DFT results

Sc3MgNbP5 (space group P6_3mc)
functional: DFT (r2SCAN)
shear modulus: 53 GPa
Young's modulus: 135 GPa